Calculated properties

## orthorhombic BaZn2Si2O7 in No. 63, silicon-site antimony, on 1 of 4 sublattice sites
AM05 results
net spin magnetic moment per cell: 0.999 μ_B
maximum local spin moment: 0.182 μ_B

## trigonal Mg2Cd2S3Te in No. 156, tellurium-site phosphorus, on 1 of 4 sublattice sites
r2SCAN results
substitution energy: 1.1 eV

## (010) β-AgGaO2 surface, 7.1 Å slab
PET-MAD-S 1.6 (machine-learned potential) results
specific surface energy: 1.2 J/m2

## rhombohedral Si4C3Sn in No. 160
r2SCAN results
unit-cell parameter a: 3.360 Å
lattice constant c: 34.02 Å

## orthorhombic Ca5InSi2 in No. 69
WC results
density of states within about 0.4 eV of the Fermi energy: 0.600 states/eV per atom

## monoclinic ordered W0.4Mo0.6Se2 in No. 8
HSE06+D3(BJ) results
calculated Eg: 1.4 eV
measured: W0.4Mo0.6Se2 (alloy, P63/mmc): smallest direct gap = 1.55 eV (single crystal, 300 K, A exciton transition energy, exciton binding not added, piezoreflectance)

## (11-20) rhombohedral Be6NiZn surface in No. 166, 3.7 Å slab
HSE12 results
work function φ: 5.0 eV

## tetragonal AuAg5Te8 in No. 82, neutral silver-site vacancy (next to 4 Te), 28-atom supercell, elemental reference states
TM results
remark: doubtful: it includes the strain energy of another functional's geometry
ΔEf: 0.2 eV

## (11-20) rhombohedral BaNiF6 surface in No. 166, 3.7 Å slab
r2SCAN results
ionisation energy: 8.7 eV

## Ag2PdF4 in P21/c
r2SCAN results
calculated Eg: 1.3 eV

## tetragonal CdGeAs2 in No. 115
r2SCAN results
density of states within about 0.4 eV of the Fermi energy: 0.185 states/eV per atom

## orthorhombic Al6AsSb5 in No. 25, neutral antimony-site vacancy (site 2 of 3), supercell size: 48 atoms
r2SCAN results
average outward movement of the atoms coordinating the defect site: -0.390 Å
max. displacement of host atoms: 0.447 Å

## tetragonal La2RhAl4Ge2 in No. 139
PBEsol results
remark: without LO-TO splitting
ω_max(Γ): 364 1/cm

## tetragonal Ba2CaAu in No. 123, gold-site copper, on 1 of 8 sublattice sites
PBEsol results
density of states within about 0.4 eV of the Fermi energy: 1.023 states/eV per atom

## RhPdAs, (10-10) slab, approximately 11 Å thick, indexed in the ordered unit cell, with Cu on the outermost Pd sites
HSE06 results
density of states within about 0.2 eV of the Fermi energy: 0.258 states/eV per atom

## (100) monoclinic Ag5Al3 surface in No. 12, 13.9 Å slab
HSE06 results
calculated Eg: 0.0 eV